Calculated properties

Within GGA-PBEsol, N-Nb2O5 [C2/m] (-1.2% biaxial strain in the (001) plane) is found to have an energy relative to the unstrained cell of 5.095 meV/atom and a mean in-plane stress, positive in tension of -4.819 GPa. Within r²SCAN, AgAuGa2Se4 [I-4] (uniaxial strain ε = +2.25% along [100]) (remark: doubtful: this method may have relaxed the cell to another structure than the given one) is found to have an energy relative to the unstrained cell of 1.016 meV/atom and a uniaxial stress, positive in tension of 0.553 GPa. Rb2HgF6 [Fm-3m] (uniaxial strain ε = +0.8% along [001]) was studied in r²SCAN, where its energy relative to the unstrained cell equals -0.029 meV/atom and its uniaxial stress, positive in tension equals -0.034 GPa. BaCoO2 [Cmme] ((010) in-plane biaxial strain of +0.75%) was studied in rigid-ion Morse (force field), where its energy relative to the unstrained cell equals 1.103 meV/atom and its mean in-plane stress, positive in tension equals 1.529 GPa. Within rev-vdW-DF2, GaSb3S3Te3 [Pm] (-1.5% uniaxial strain along [010], other dimensions held) is found to have an energy relative to the unstrained cell of 1.771 meV/atom and a uniaxial stress, positive in tension of -1.209 GPa. Within PET-OMat-S (machine-learned potential), ordered TiTa0.5Nb0.5Co2Al2 [Cm] (+3% biaxial (001) strain at constant perpendicular cell length) is found to have an energy relative to the unstrained cell of 25.88 meV/atom and a mean in-plane stress, positive in tension of 9.201 GPa. Co4NiCu3 [R-3m] ((10-10) in-plane biaxial strain of -0.5%) was studied in EAM (force field), where its energy relative to the unstrained cell equals 0.490 meV/atom and its mean in-plane stress, positive in tension equals -1.393 GPa. Within PET-OMat-S (machine-learned potential), W6PtRh [P4/mmm] (uniaxial strain ε = +2% along [001]) is found to have an energy relative to the unstrained cell of 2.127 meV/atom and a uniaxial stress, positive in tension of 2.294 GPa. rutile tin dioxide (+1.5% shear, axes [110] and [001]) was studied in PET-OMat-S (machine-learned potential), where its energy relative to the unstrained cell equals 0.778 meV/atom and its shear stress equals 1.300 GPa. Cd5S3Te2 [Imm2] (-0.75% biaxial strain in the (010) plane) was studied in r²SCAN, where its energy relative to the unstrained cell equals 0.971 meV/atom and its mean in-plane stress, positive in tension equals -0.585 GPa. Within EAM (force field), Pt7Al [Fm-3m] (uniaxial strain ε = +1% along [111]) is found to have an energy relative to the unstrained cell of 0.927 meV/atom and a uniaxial stress, positive in tension of 1.934 GPa. ordered Hg0.25Zn0.75S0.5Se0.5 [R3m] (+2% biaxial (0001) strain at constant perpendicular cell length) was studied in r²SCAN, where its energy relative to the unstrained cell equals 7.631 meV/atom and its mean in-plane stress, positive in tension equals 2.673 GPa. Cs2CoSeSF [Cm] (-1% uniaxial strain along [11-20]) was studied in PET-OMat-S+D3(BJ) (machine-learned potential), where its energy relative to the unstrained cell equals 0.489 meV/atom and its uniaxial stress, positive in tension equals -0.621 GPa. Pb3Si3N8 [P-6] (+1.6% biaxial (0001) strain at constant perpendicular cell length) was studied in r²SCAN, where its energy relative to the unstrained cell equals 4.927 meV/atom and its mean in-plane stress, positive in tension equals 3.868 GPa. Within SevenNet-l3i5 (machine-learned potential), Ti3Cu2In3 [P-62m] (+1.6% biaxial strain in the (0001) plane, other dimensions held) is found to have an energy relative to the unstrained cell of 5.753 meV/atom and a mean in-plane stress, positive in tension of 3.116 GPa. SnSSe [P63mc] ((0001) in-plane biaxial strain of +2%) was studied in rev-vdW-DF2, where its energy relative to the unstrained cell equals 7.260 meV/atom and its mean in-plane stress, positive in tension equals 2.307 GPa. Within SevenNet-0 (machine-learned potential), tantalum phosphide [Cmcm] ((001) in-plane biaxial strain of -1%) (remark: doubtful: it relaxed to a cell whose proportions differ from the given one's by over 8%) is found to have an energy relative to the unstrained cell of 1.721 meV/atom and a mean in-plane stress, positive in tension of -1.523 GPa. Within GGA-PBEsol, Sc2PdSb3 [P-4m2] (+1.5% biaxial strain in the (001) plane) (remark: doubtful) is found to have an energy relative to the unstrained cell of 4.244 meV/atom. Within GGA-PBEsol, MgZnSc4Se8 [F-43m] (+1% biaxial strain in the (001) plane) is found to have an energy relative to the unstrained cell of 0.900 meV/atom and a mean in-plane stress, positive in tension of 0.625 GPa. Rb2KAs [P63/mmc] ((0001) in-plane biaxial strain of +0.5%) was studied in MACE-MPA-0 (machine-learned potential), where its energy relative to the unstrained cell equals 0.230 meV/atom and its mean in-plane stress, positive in tension equals 0.170 GPa. Pt6AgAu [P4/mmm] (+3% biaxial (001) strain at constant perpendicular cell length) was studied in r²SCAN (remark: doubtful), where its energy relative to the unstrained cell equals 38.88 meV/atom. RhAs [Pnma] (+1.6% uniaxial strain along [001], other dimensions held) was studied in PET-OMAD-S (machine-learned potential), where its energy relative to the unstrained cell equals 2.753 meV/atom and its uniaxial stress, positive in tension equals 3.541 GPa. Within PET-OMAD-S (machine-learned potential), ZrPd6Ga [Amm2] ((001) in-plane biaxial strain of +1%) is found to have an energy relative to the unstrained cell of 2.842 meV/atom and a mean in-plane stress, positive in tension of 2.992 GPa. Nb8Au [I4/mmm] ((001) in-plane biaxial strain of +2%) was studied in PET-OMAD-S (machine-learned potential), where its energy relative to the unstrained cell equals 6.899 meV/atom and its mean in-plane stress, positive in tension equals 3.148 GPa. ZrVN2 [P3m1] ((0001) in-plane biaxial strain of +2%) was studied in MACE-MPA-0 (machine-learned potential), where its energy relative to the unstrained cell equals 9.109 meV/atom and its mean in-plane stress, positive in tension equals 6.956 GPa. ordered Ba0.5Sr0.5ZrO3 [Imm2] (+2% uniaxial deformation along [100], cell otherwise fixed) was studied in rigid-ion Morse (force field), where its energy relative to the unstrained cell equals 5.189 meV/atom and its uniaxial stress, positive in tension equals 5.614 GPa. In4Al2NAs5 [P3m1] (-3% biaxial (0001) strain at constant perpendicular cell length) was studied in r²SCAN, where its energy relative to the unstrained cell equals 23.58 meV/atom and its mean in-plane stress, positive in tension equals -5.458 GPa. Within DFT-LDA, MoO3 [Cmcm] (-1.6% biaxial strain in the (100) plane) is found to have an energy relative to the unstrained cell of 4.555 meV/atom and a mean in-plane stress, positive in tension of -3.980 GPa. Within r²SCAN, ordered Ga0.8Al0.2Sb [Cm] (uniaxial strain ε = -0.75% along [0001]) is found to have an energy relative to the unstrained cell of 0.545 meV/atom and a uniaxial stress, positive in tension of -0.768 GPa. In2Ga2PSb3 [P3m1] (-0.8% biaxial strain in the (0001) plane) was studied in r²SCAN, where its energy relative to the unstrained cell equals 1.379 meV/atom and its mean in-plane stress, positive in tension equals -0.892 GPa. BaCu2O2 [I41/amd] (uniaxial strain ε = +1% along [001]) was studied in SevenNet-l3i5 (machine-learned potential), where its energy relative to the unstrained cell equals 0.473 meV/atom and its uniaxial stress, positive in tension equals 0.925 GPa. In2GaTeSe2 [Cm] (uniaxial strain ε = -3% along [100]) was studied in rev-vdW-DF2, where its energy relative to the unstrained cell equals 4.664 meV/atom and its uniaxial stress, positive in tension equals -1.617 GPa.